Formula, Case, Theory, Remark, Result
"breaking of the Si-O bond in a cluster model of SiO2, Si(OH)3-OSiH3, on reaction with H3PO4 in the aqueous phase", "6 added explicit waters, c(etchant) = 1 mol/L, along the associative path", ωB97M-V/SMD//B3LYP-D4, this method missed its lab check, electronic energy of the pre-reaction complex with respect to the separated reactants -53.5 kJ mol⁻¹; electronic energy of the Si–O bond-forming first transition state with respect to the separated reactants -25.0 kJ mol⁻¹; electronic energy of INT1 (adduct) relative to the isolated reactants -33.8 kJ mol⁻¹; electronic energy of TS2 (H transfer) relative to the separated reactants -17.9 kJ mol⁻¹; third-step (Si–O bond scission) transition-state electronic energy relative to the reactants at infinite separation -3.0 kJ mol⁻¹; relative electronic energy of the product complex (separated reactants set to zero) -44.8 kJ mol⁻¹
gas-phase reaction between SiBr4 and SiF2 yielding the insertion product SiBr3SiBrF2, -, ωB97M-V//ωB97X-D3(BJ), -, Eckart tunneling correction factor for the highest transition state at 100 °C 1; Eckart tunneling correction factor for the highest transition state at 200 °C 1; Eckart tunneling correction factor for the highest transition state at 300 °C 1; Eckart tunneling correction factor for the highest transition state at 400 °C 1
sapphire (Al2O3), "C-La pair (C(Al)–La(Al)), charge 0, spin 1/2, about C1 symmetry, nucleus: O with 3 Al at 1.79 to 1.84 Å, 2.45 Å from the atom with the most spin", PBEsol on HSE06 geometries, -, isotropic ¹⁷O hyperfine constant A_iso -18.5 MHz; anisotropic part b of the ¹⁷O hyperfine interaction (A∥ = a_iso + 2b) -6.18 MHz; e²qQ/h for ¹⁷O 3.44 MHz; net spin within the atom's Voronoi cell 0.040 electrons
beta-Si3N4, "Cd-on-Si substitution, charge state -2, free-carrier scattering neglected, defect concentration 1 × 10²⁰ cm⁻³", r2SCAN + T-matrix and Boltzmann transport, this method missed its lab check on dopants that give free carriers; this method makes the pure crystal's conductivity far too high, "avg. phonon-defect scattering rate (ΔM only, f = 2 THz) 1.5 ns⁻¹; avg. phonon-defect scattering rate (ΔM only, f = 3 THz) 14 ns⁻¹; avg. phonon-defect scattering rate (ΔM only, f = 4 THz) 54 ns⁻¹; avg. phonon-defect scattering rate (ΔM only, f = 6 THz) 190 ns⁻¹; avg. phonon-defect scattering rate (ΔM only, f = 8 THz) 91 ns⁻¹; avg. phonon-defect scattering rate (ΔM only, f = 12 THz) 65 ns⁻¹"
α-cristobalite SiO2(101) with 4.9 single silanols per nm², "reaction O-AlH2(NMe3)* + H2O → O-AlH(OH)(NMe3)* + H2 (co-reactant's ligand exchange; following O-H* + AlH3(NMe3) → O-AlH2(NMe3)* + H2; the grafted Al is bonded to one O of the surface), 1.63 nm² cell", r2SCAN+rVV10, not checked against measurements, "reactant adsorption energy (negative if bound) -0.79 eV; E(separated products) − E(separated reactants) -1.59 eV; net energy change for adsorption plus surface reaction, starting from separated reactants and excluding product desorption -1.66 eV; desorption energy of the gas-phase product 0.08 eV"
amorphous indium gallium zinc oxide with an atomic ratio of In:Ga:Zn = 10:1:1, "O atom (bonded to 3 In and 1 Zn; 3.62 Å from the defect) at an O vacancy (charge +2; the missing O was bonded to 4 In; nearest metals In at 2.0 Å, In at 2.2 Å, In at 2.3 Å, In at 2.3 Å and Ga at 3.4 Å)", HSE06 on r2SCAN geometries, "such values missed their lab check; a learned potential made the glass; the sign means little, as η is near 1", ¹⁷O quadrupolar coupling constant C_Q 3.03 MHz
amorphous-phase In2O3, "In atom (bonded to 6 O; 3.68 Å from the defect) at an O vacancy with one H 2.8 Å away (charge -1; as H on metal; the missing O was bonded to 4 In; the metals nearest to the vacant site are In at 1.8 Å, In at 2.1 Å, In at 2.1 Å, In at 2.6 Å and In at 3.7 Å)", r²SCAN, "not checked against measurements; a learned potential made the glass; it may ionize in a larger cell; metals trap two of the electrons, and in HSE06 such forms are almost never as stable as charge +1; without the cell's charged background, about 0.2 eV higher per unit of positive charge; with the core hole its sign may differ", initial-state ΔBE(In 1s) vs. the In mean in the defect-free film -0.25 eV; initial-state In 1s core-level binding energy shift relative to the same atom in the defect-free structure -0.10 eV
amorphous In-Zn oxide (In:Zn = 1:2), "O atom (bonded to 3 In and 1 Zn; 3.69 Å from the defect) at interstitial H (charge -1; as a hydroxyl; nearest metals Zn at 2.2 Å, Zn at 2.5 Å, Zn at 2.6 Å, In at 2.8 Å and In at 2.9 Å)", LAK on r2SCAN geometries, "such values missed their lab check; a learned potential made the glass; it may ionize in a larger cell; metals trap two of the electrons, and in HSE06 such forms are almost never as stable as charge +1", ¹⁷O quadrupolar coupling constant C_Q 3.39 MHz